Simulation summary

DFT (LDA) predicts that Heusler TiFe2Sn (space group Fm-3m) (-1.5% biaxial strain in the (001) plane) has a calculated bandgap energy of 0.00 eV.